Q: What does PET-OMat-S (machine-learned potential) give for AuNa₃Se₂ (R3̄c)?
A: The bulk modulus is 23 GPa.

Q: What does MACE-MPA-0 (machine-learned potential) give for BaLi₂Se₂ (I4/mmm)?
A: The bulk modulus is 40 GPa.

Task: estimate the PBEsol result for CsK2Sb (Fm-3m).
Answer: bulk modulus 14 GPa

Q: What does rVV10 give for WTaCSe₂ (P3m1)?
A: The bulk modulus is 71 GPa.

Task: estimate the GAM result for Al₃InSc₂N₆ (P3̄m1).
Answer: bulk modulus 200 GPa

Q: What does PBEsol give for MgZn3S3Te (Amm2)?
A: The bulk modulus is 64 GPa.

Q: What does HSE06 give for Al₂Cu₃Ir (Cmmm)?
A: The bulk modulus is 150 GPa.

Task: estimate the PBEsol result for NiHf₂La (P4/mmm).
Answer: bulk modulus 84 GPa

Q: What does PBEsol give for Cd₅SeTe₄ (Imm2)?
A: The bulk modulus is 43 GPa.

Q: What does PBEsol give for Pd₂Rb₄Se₃S (Cm)?
A: The bulk modulus is 31 GPa.

Task: estimate the SevenNet-0 (machine-learned potential) result for TiZnAg₂S₄ (I4̄).
Answer: bulk modulus 50 GPa

Q: What does SOGGA give for PbRaSe₂ (R3̄m)?
A: The bulk modulus is 46 GPa.

Task: estimate the PET-OMAD-S (machine-learned potential) result for Al₃Co₂Mo (P4/mmm).
Answer: bulk modulus 179 GPa

Q: What does HSE06 give for In₃TiN₄ (Pm)?
A: The bulk modulus is 135 GPa.

Q: What does PET-MAD-S 1.6 (machine-learned potential) give for ScNaFr₂Br₂Cl₄ (I4/mmm)?
A: The bulk modulus is 20 GPa.

Task: estimate the PBEsol result for NbFeF₆ (Fm3̄m).
Answer: bulk modulus 86 GPa